DFT results

gaseous SiH3(OPh), name: (phenoxy)silane | ωB97M-V//ωB97X-D3(BJ) (remark: the ion is at best metastable) | silicon 3p content of the orbital containing the added electron in the relaxed negative ion: 55 % | silicon 3s content of the orbital containing the added electron in the relaxed negative ion: 13 % | hydrogen 1s content of the orbital containing the added electron in the relaxed negative ion: 12 % | oxygen 2p content of the orbital containing the added electron in the relaxed negative ion: 9 % | carbon 2p content of the orbital containing the added electron in the relaxed negative ion: 4 % | proportion of the added electron's orbital lying outside the occupied shells of the free atoms at the optimized anion geometry: 5 %
clean 2×1 surface of pseudomorphic Si₀.₇₅Ge₀.₂₅(001) with the Si in-plane lattice parameter (in-plane strain −1.0%), reaction Si2H6(g) → Si2H5* + H* (dissociative adsorption; Si2H5 goes to the Ge atom and H to the Si atom) at the two atoms of one dimer (bare Si and bare Ge), 2.36 nm² surface cell | rev-vdW-DF2//r²SCAN+rVV10 (remark: not checked against measurements; one random arrangement of the alloy) | binding energy before reaction (negative if bound): -0.59 eV | energy of the product relative to the separated reactants: -1.85 eV
amorphous InZnO_x (In/Zn = 1/5), Zn atom (with a share of the trapped electrons; neighbours O at 1.95 and 2.00 Å; nearest metal Zn at 2.42 Å; 1.94 Å from the defect) at an O vacancy holding one H (charge -1; as H on metal; the missing O was bonded to 4 Zn; nearest metals Zn at 1.8 Å, Zn at 1.9 Å, Zn at 2.2 Å, Zn at 2.8 Å and Zn at 3.4 Å) | DFT (r2SCAN) (remark: such values missed their lab check; a learned potential made the glass; it may ionize in a larger cell; metals trap two of the electrons, and in HSE06 such forms are almost never as stable as charge +1) | ⁶⁷Zn NMR quadrupolar coupling parameter C_Q: 38.8 MHz | η (EFG): 0.38
a parallel bilayer of BN sliding from Ab Bc to Ab Ca stacking, under a vertical pressure of 8 GPa, sites lettered from the bottom, anions in capitals | DFT-LDA (remark: not checked against measurements) | monolayer 2D elastic constant C11: 299.1 N/m | monolayer 2D elastic constant C12: 70.7 N/m
o-Hf₀.₅Zr₀.₅O₂ (Pca2₁, polar), (111)-oriented film at +3% epitaxial strain, biaxial, one Hf₁₆Zr₁₆O₆₄ special quasirandom structure, uniform switching through the Pbcm phase, oxygen ions passing through the cation planes | r²SCAN+rVV10 (remark: this method missed its lab check; real films switch at far lower fields) | Ec (intrinsic, max. path slope, forward): 16.2 MV/cm | intrinsic coercive field from the maximum slope of the switching path, backward: 16.4 MV/cm
reaction NH₃* + F* → NH₂* + HF* on the Cu(111) surface | rev-vdW-DF2 (remark: not checked against measurements) | reaction energy with each species adsorbed separately: 0.78 eV
C (space group Fd-3m), I on C's site, charge +1, no free-carrier scattering, 1e20 defects/cm³ | r²SCAN + T-matrix and Boltzmann transport (remark: this method missed its lab check on dopants that give free carriers) | phonon heat conductivity at a temperature of 200 K: 493 W/(m K) | phonon heat conductivity at a temperature of 400 K: 329 W/(m K) | phonon heat conductivity at a temperature of 600 K: 311 W/(m K)
clean Ru(0001), bis(ethylcyclopentadienyl)ruthenium adsorbed on a full inhibitor layer of C6H6 (bound by C6H6 → C6H6*; 2.5 per nm²), 1.57 nm² supercell | rev-vdW-DF2//r²SCAN+rVV10 (remark: not checked against measurements) | adsorption energy of the intact molecule, negative when bound: -0.70 eV
bare Mo(110), reaction MoF6 → MoF4* + F* + F* (in which further bonds part too), 1.12 nm² cell, gas at 10 Pa | transition-state theory on r²SCAN+rVV10 (remark: this method missed its lab check on sticking probabilities; other bonds change too; with estimated vibrations) | lg(r_net / s⁻¹) per site, competing pathways excluded, T = 150 °C: 4.2 | lg(r_net / s⁻¹) per site, competing pathways excluded, T = 250 °C: 4.2 | lg(r_net / s⁻¹) per site, competing pathways excluded, T = 350 °C: 4.2 | lg(r_net / s⁻¹) per site, competing pathways excluded, T = 450 °C: 4.1
reaction SiF* → F* + Si* on Si-terminated hexagonal MoSi2(10-11) | rev-vdW-DF2 (remark: not checked against measurements) | reaction energy with each species adsorbed separately: 0.10 eV
cubic NiH (space group No. 225), r²SCAN geometry | DFT (PBEsol) | ρ₀λ figure of merit in the constant-mean-free-path approximation: 6.93 ×10⁻¹⁶ Ω m²
melt-quenched amorphous InGaZnO₄ (quench rate 270 K/ps), O atom (bonded to 1 In, 1 Ga and 2 Zn at 1.83 to 2.18 Å), quenched structure 2, no defects | DFT (r2SCAN) (remark: such values missed their lab check; a learned potential made the glass) | nuclear quadrupole coupling constant C_Q of ¹⁷O: 2.87 MHz | η (EFG): 0.80
amorphous GaZnO_x (Ga/Zn = 1/2), Zn atom (bonded to 4 O; 2.63 Å from the defect) at an O vacancy holding two H (charge 0; as two H on metals; the missing O was bonded to 1 Ga and 3 Zn; nearest metals Zn at 1.6 Å, Ga at 1.9 Å, Zn at 1.9 Å, Zn at 3.0 Å and Zn at 3.2 Å) | DFT (r2SCAN) (remark: such values missed their lab check; a learned potential made the glass) | ⁶⁷Zn NMR quadrupolar coupling parameter C_Q: -26.6 MHz | η (EFG): 0.80
vacuum-separated HfO₂ (111) slab containing 5 cation planes and constructed from the non-centrosymmetric orthorhombic structure (space group Pca2_1), c as the polar axis, uptake of 6 H₂O per surface in a 45 Å² cell | PBEsol on r²SCAN+rVV10 geometries (remark: not checked against measurements; includes the effect of the field from its faces' net charge) | slab energy in excess of the bulk crystal and free H₂O at 0 K, divided by the total area of both surfaces: -0.734 J m-2 | energy measured from the monoclinic (P21/c) bulk and a reservoir of free H₂O at 0 K: -145.8 meV per cation
splitting of AlH(CH₃)F* into AlHF* and CH₃* on Al-terminated γ-TiAl(110) | RPBE//rev-vdW-DF2 | activation energy (Ea) relative to the adsorbed reactant state: 0.77 eV | saddle-point energy with respect to the gaseous reactant: -0.49 eV
alpha-quartz SiO2 (space group P3221), Mg on Si's site next to N on O's site, charge -1, spin 1, about C1 symmetry, nucleus: O with 2 Si at 1.60 to 1.62 Å, 2.71 Å from the atom with the most spin | r²SCAN on HSE06 geometries (remark: in a test radical the isotropic part was over 25% off the all-electron value) | ¹⁷O Fermi contact term: -4.62 MHz | ¹⁷O anisotropic HFCC A_aniso (A∥ = A_iso + 2A_aniso): -1.37 MHz